Calculated properties

Formula  Method  Remark  Formation energy [eV]
fourfold-coordinated vacancy adjacent to one Y dopant in polar HfO$_2$ at Δμ(O) = −4.5 eV  VASP (PBEsol, Makov-Payne)  Fermi level 2 eV below the conduction edge  1.51